Simulation summary

We ran DD-PBE0 on HSE06 geometries on substitutional osmium on the gallium site in GaN (charge +3, spin 1, about C3v symmetry, nucleus: Ga with 4 N at 1.94 to 1.96 Å, 4.55 Å from the atom with the most spin, mean of 3 alike) and found that its net spin on the atom (in its Voronoi cell) is 0.001 electrons. When Ca adatom on free-standing single-layer 1T-PtSe2 with a V_Pt monovacancy (landing site when arriving from above) is calculated with r2SCAN+rVV10 (remark: this method missed its lab check; the atom pulls one of the sheet's from its place), the height above the sheet's mid-plane is 0.15 Å. When anatase TiO2 (I41/amd) with H on 1.56% of the O sites (9.1×10²⁰ cm⁻³) (periodic array of neutral dopants, at the undoped r2SCAN lattice, no spin-orbit coupling) is calculated with TASK on r2SCAN geometries (remark: the same calculation in HSE06 missed its lab check), the optical effective mass (undoped host with as many electrons in rigid bands) is 0.911 m_e and the unscreened plasma energy (undoped host with as many electrons in rigid bands) is 1.18 eV. We ran HSE06 on r2SCAN geometries on an O atom (bonded to 1 In, 1 Ga and 2 Zn; 2.99 Å from the defect) at interstitial H (charge -1; as H on metal; nearest metals Ga at 1.6 Å, Zn at 2.7 Å, Ga at 3.1 Å, Ga at 3.2 Å and Zn at 3.3 Å) in amorphous multicomponent oxide with In, Ga and Zn cations in a mole ratio of 1:4:1 (remark: such values missed their lab check; a learned potential made the glass; usually not the lowest form at this charge; the sign means little, as η is near 1) and found that its quadrupole coupling C_Q of ¹⁷O is 1.85 MHz. We ran r2SCAN + one-dimensional multiphonon theory with HSE06 coupling on a hydrogen interstitial adjacent to a missing nitrogen atom in β-Si3N4 (N site with 3 Si ligands, mean bond length 1.74 Å, net spin moment 1 μB when the charge is -1 and 0 μB when it is -2, metastable geometry at charge -2) (remark: one charge is never the lowest (negative U); such values missed their lab check badly, and real capture can be far faster) and found that its direct multiphonon capture cross-section at 300 K (electron capture at charge -1) is 2.3e-19 cm². When the reaction Si-C + HBr → Si-Br + H-C of one molecule with one Si-C bond in hydrogenated amorphous silicon carbide (SiC:H) with 42% H (modelled as Si40C44H60) (at one 1.88 Å bond picked for a low transition state, with the attacked Si bonded to 3 C and 1 Si, and the leaving C to 2 H and 2 Si at angles of 111°, 111° and 112° to the bond) is calculated with transition-state theory on r2SCAN+rVV10 (remark: not checked against measurements; the glass is a bond-switching model; no tunnelling or back reaction), the log10 of the prefactor in s⁻¹ (including the zero-point term, 900 °C) is 13.0. We ran r2SCAN on HSE06 geometries on substitutional silicon on the aluminum site adjacent to substitutional hafnium on the aluminum site in sapphire (Al2O3) (charge +1, spin 1/2, about C3 symmetry, nucleus: Al with 6 O at 1.81 to 2.01 Å, 3.8 Å from the atom with the most spin, mean of 3 alike) (remark: this charge is never the stable one; the sign means little, as η is near 1) and found that its quadrupole coupling eQVzz/h of ²⁷Al is -3.94 MHz. When the ligand exchange [Ti(H3SiO4)(OH)5]²⁻ + H4SiO4 → [TiO(H3SiO4)2(OH)2]²⁻ + 2 H2O in water (ligand, in any protonation state: silicate) is calculated with ωB97M-V/C-PCM//B3LYP-D4 with no outer waters (remark: not checked against measurements, and ωB97M-V/SMD's mean absolute error on binding constants is 9.3 log units), the log10 of the equilibrium constant at 25 °C is 9.2. When the acid hydrolysis of the P-O bond in PH(O)(OCH2CH3)-OCH2CH3 by aqueous H3O⁺ (with 3 extra explicit water molecules and 1 M etchant, via an associative route) is calculated with r2SCAN-D4/SMD//B3LYP-D4 (remark: this method missed its lab check; probably too high, as the hydronium must stay beside the bond), the log10 of the Eyring rate per bond in s⁻¹ (25 °C, 1 mol/L of etchant) is -7.7. We ran r2SCAN+rVV10 on the band of the bend of OH bonded to Sn (mixed with the Si-O stretch of OH bonded to Si; motion of the slab's own bonds; the higher in wavenumber of 2 such; one mode per cell) at the reacting site before the step Sn-O-H* + HfCl4 → Sn-O-HfCl3* + HCl (earlier: SnCl4 binds at O-H and loses Cl as HCl, then H2O replaces the grafted group's Cl with OH, releasing HCl (three times)) on α-cristobalite SiO2(101) slab bearing 4.9 single silanols (≡Si-OH) per square nanometer of surface (simulation cell of 1.6 nm²) and found that its share of the named motion in the band is 38 %. When a Ge monovacancy in the vicinity of the Si0.5Ge0.5(001)/SiO2 interface with Si0.5Ge0.5 epitaxially strained to Si (2.1 Å within the Si0.5Ge0.5 at interface 1, 2×Ge + 2×Si bonds at the site, EF = VBM(Si0.5Ge0.5), referenced to Ge) is calculated with HSE06 (remark: one site in one model; the defect moves or rebonds away from this site; the carrier is trapped on other atoms nearby; its rebonding leaves an atom further out short of a bond; not checked against measurements), the formation energy (charge -1) is 2.06 eV. When an O atom (neighbours Ga at 1.87 Å (which has 4 O), Zn at 1.99 Å (4 O), Zn at 2.04 Å (4 O), Zn at 2.08 Å (4 O)) in amorphous Ga-Zn-O with Ga:Zn = 1:1 (melt-quench model no. 8, without defects, 1 eV smearing, energy calibration from the experimental ZnO peak position) is calculated with LAK with a full core hole on r2SCAN geometries (remark: not checked against measurements; a learned potential made the glass), the peak cross-section of the O K-edge absorption (1st of 2 peaks) is 1.27 Mb and the peak cross-section of the O K-edge absorption (2nd of 2 peaks) is 0.81 Mb. When (Zn, Ge)-codoped AlN in the rocksalt structure (25% and 25% of cation sites, respectively) (relaxed lattice parameters and positions (zero stress), one Al24Zn12Ge12N48 SQS, no configurational averaging) is calculated with LDA (remark: the same calculation in r2SCAN+rVV10 missed its lab check), the energy relative to the wurtzite phase is 483.3 meV per formula unit. We ran HSE06 on an N vacancy near the interface of SiO2 on GaN(1-100) (1.8 Å into the GaN from interface 2, at a site bonded to 4 Ga) (remark: one site in one model; the defect moves or rebonds away from this site; a charge may be bound only by the small cell) and found that its shortest distance across the vacancy, Ga-Ga (charge state +3) is 3.10 Å. We ran B3LYP-D4/C-PCM with no outer waters on aqueous [La(C2H4NO2)2(H2O)5]⁺ (capped square antiprismatic, singlet, ligand bound by 2 amine N and 2 carboxyl O; ligand, in any protonation state: glycinate) and found that its shortest bond length from La to the ligand's carboxyl O is 2.528 Å, its longest bond length from La to the ligand's carboxyl O is 2.534 Å, its shortest bond length from La to the ligand's amine N is 2.712 Å, its longest bond length from La to the ligand's amine N is 2.722 Å, its shortest bond length from La to water is 2.681 Å and its longest bond length from La to water is 2.711 Å. When Pt(CO)2 on the (111) surface of platinum is calculated with r2SCAN+rVV10//rev-vdW-DF2 (remark: the same calculation in rev-vdW-DF2 missed its lab check), the formation energy (against Pt(s), CH4(g), H2O(g) and H2(g)) is 3.05 eV. When interstitial hydrogen in amorphous indium hafnium oxide (In:Hf = 5:1) (averaged across samples) is calculated with DD-PBE0 + transition-state theory with r2SCAN prefactors (remark: a learned potential made the glass; the activation energy is too high, to judge by measurements on In-Ga-Zn oxides), the log10 of the defect's diffusivity in cm²/s (at 100 °C, Fermi level at the conduction band minimum, with trapping at charge -1) is -18.4, the log10 of the defect's diffusivity in cm²/s (at 200 °C, Fermi level at the conduction band minimum, with trapping at charge -1) is -14.8, the log10 of the defect's diffusivity in cm²/s (at 300 °C, Fermi level at the conduction band minimum, with trapping at charge -1) is -12.4 and the log10 of the defect's diffusivity in cm²/s (at 400 °C, Fermi level at the conduction band minimum, with trapping at charge -1) is -10.7. We ran LAK on r2SCAN geometries on 3C-SiC (F-43m) with Zn on 6.25% of the C sites (3.0×10²¹ cm⁻³) (periodic array of neutral dopants, at the undoped r2SCAN lattice, no spin-orbit coupling) (remark: not checked against measurements; the valence band edge is ill-defined) and found that its mean energy of the minority-spin Zn p level in the conduction band (above the valence band edge) is 2.15 eV, its bottom of the minority-spin Zn p level in the conduction band (above the valence band edge) is 1.98 eV, its top of the minority-spin Zn p level in the conduction band (above the valence band edge) is 2.40 eV, its filling of the minority-spin Zn p level in the conduction band is 0.0 % and its share on Zn of the minority-spin Zn p level in the conduction band is 28 %. When an O atom (bonded to 3 Ga; 3.00 Å from the defect) at interstitial H (charge -1; as a hydroxyl; nearest metals Ga at 2.6 Å, In at 2.7 Å, Ga at 2.8 Å, Ga at 2.9 Å and Ga at 3.2 Å) in amorphous In-Ga-O with In:Ga = 1:5 is calculated with LAK on r2SCAN geometries (remark: such values missed their lab check; a learned potential made the glass; metals trap two of the electrons, and in HSE06 such forms are almost never as stable as charge +1; includes a lasting rearrangement of the glass), the quadrupole coupling C_Q of ¹⁷O is 4.44 MHz. We ran r2SCAN+rVV10 on the band of the rock of CH3 bonded to C (mixed with the twist of CH2 bonded to C and Zn; the higher in wavenumber of 2 such; one mode per cell) at the reacting site after the step O-H* + ZnEt2 → O-ZnEt* + C2H6 on a-InGaZnO4 (6.9 OH/nm²) (simulation cell of 1.2 nm²) (remark: one small patch, and a learned potential made the glass; noisy force constants; the product may have lower forms) and found that its share of the named motion in the band is 44 %. When the reaction Ti(N(CH3)2)3(Cp)* → Ti(N(CH3)2)2(Cp)* + N(CH3)2* on Si-terminated TiSi(210) (axes b < c < a) is calculated with optB88-vdW//rev-vdW-DF2 (remark: the same calculation in rev-vdW-DF2 missed its lab check), the activation barrier from the adsorbed reactant is 0.63 eV and the energy of the transition state relative to the gas-phase reactant is -0.71 eV. We ran rev-vdW-DF2 on OH on Se's site in free-standing monolayer WSe2 (2H) under 2% biaxial compression and found that its most stable charge with Fermi level in mid gap is 1 e. We ran HSE06 (partly with r2SCAN force constants) + T-matrix and Boltzmann transport on substitutional lithium on the carbon site in 4H-SiC (space group P63mc, no. 186) (4H crystal, defect of charge +1, Li shifted off the k-type C site as in a vacancy-interstitial complex, carrier-phonon scattering omitted, orientation-averaged) (remark: the same calculation in r2SCAN missed its lab check on dopants that give free carriers; the defect's scattering is probably a little low; from a small supercell, whose images affect the defect strongly) and found that its threshold defect concentration (lowering the lattice thermal conductivity at 300 K by 10%) is 1.9e+18 cm⁻³ and its threshold defect concentration (lowering the lattice thermal conductivity at 300 K by 50%) is 3.1e+19 cm⁻³. When K on Ti's site in amorphous Ti42Si8N50 (mean over sites) is calculated with PBEsol on r2SCAN geometries (remark: not checked against measurements; a learned potential made the glass), the substitution energy (against bulk K and bulk Ti) is 3.36 eV. When substitutional boron on the magnesium site adjacent to substitutional aluminum on the magnesium site in MgO (charge +1, spin 1/2, about Cs symmetry, nucleus: Mg with 6 O at 2.04 to 2.12 Å and 1 B at 2.53 Å, 2.53 Å from the atom with the most spin) is calculated with HSE06 (remark: the isotropic part lacks core polarization), the principal ²⁵Mg hyperfine value (smallest in size) is -3.80 MHz, the principal ²⁵Mg hyperfine value (middle in size) is -3.86 MHz and the principal ²⁵Mg hyperfine value (largest in size) is -4.29 MHz. When substitutional nitrogen on the oxygen site adjacent to substitutional lithium on the gallium site in monoclinic Ga2O3 (charge +2, spin 1/2, on the Ga site with 4 O at a mean 1.84 Å and the O site with 3 Ga at a mean 1.87 Å, about C1 symmetry, nucleus: Ga with 4 O at 1.83 to 1.88 Å, 5.49 Å from the atom with the most spin) is calculated with DD-PBE0 on HSE06 geometries, the quadrupole coupling eQVzz/h of ⁶⁹Ga is 14.6 MHz and the net spin on the atom (in its Voronoi cell) is 0.001 electrons. When an O atom (bonded to 4 Zn at 1.92 to 2.05 Å) in amorphous multicomponent oxide with In, Ga and Zn cations in a mole ratio of 2:1:3 (quenched structure 6, no defects) is calculated with r²SCAN (remark: such values missed their lab check; a learned potential made the glass), the quadrupole coupling C_Q of ¹⁷O is 2.56 MHz and the field-gradient asymmetry η is 0.79. When a nitrogen antisite on the oxygen site adjacent to substitutional carbon on the nitrogen site in Si2N2O (space group Cmc21, no. 36) (most stable configuration of each charge state) is calculated with DD-r2SCAN (remark: its two charges lie on unlike sites or axes; not checked against measurements), the transition level above valence band (0/-1) is 2.93 eV, the pressure coefficient of the transition level's height above the valence band (0/-1) is 57 meV/GPa and the pressure coefficient of the transition level's depth below the conduction band (0/-1) is 7 meV/GPa. We ran HSE06 on r2SCAN geometries on interstitial As at the perfect screw dislocation in Si (space group Fd-3m, no. 227) (Burgers vector 1/2⟨110⟩, line along ⟨110⟩, core structure: glide set, reconstructed with a double period, one defect per 15.4 Å of line) (remark: the same calculation in r2SCAN missed its lab check) and found that its binding energy to the dislocation (positive if they attract, Fermi level 0.22 eV above the valence band) is 2.62 eV and its binding energy to the dislocation (positive if they attract, Fermi level 0.95 eV above the valence band) is 3.60 eV. When F at the Cu Σ11 (332) symmetric tilt GB with [1-10] tilt axis (fcc) (Cu substitutional site, 0.7 Å off the boundary plane, 1 solute/1.20 nm²) is calculated with r²SCAN (remark: this method missed its lab check), the segregation energy from a substitutional site in bulk Cu (negative if bound) is -0.77 eV. When an As dangling bond (backed by two Ga and one As) near the interface of Al2O3 on As-terminated GaAs(001) (1.2 Å into the GaAs from interface 1, the upper As-terminated (001) face of GaAs against Al2O3, total charge 0, reaction: As• + HF → As-F + H) is calculated with HSE06 (remark: one path at one site in one model; the dangling bond's spin starts on another atom; the released atom ends up bonded, not free; an end point may not be fully relaxed; more than one step, with one saddle converged; the path dips below its end; not checked against measurements), the reverse barrier is 1.03 eV. We ran r²SCAN on Hf0.5Zr0.5O2 in the antipolar Pbca structure, dual-substituted on the cation sublattice with 12.5% Al and 6.25% Mo (relaxed lattice parameters and positions (zero stress), one Hf13Zr13Al4Mo2O64 SQS, no configurational averaging) (remark: not checked against measurements) and found that its calculated band gap (counting any defect levels) is 2.2 eV.